DFT results

- Na2GeO3 [Cmc2_1]: GW (G0W0@PBEsol) computed lowest direct bandgap 5.876 eV